{"formula": "Y2MgGe2", "sg": "P4/mbm", "case": "(110) surface", "xc": "r²SCAN", "work function [eV]": 3.4}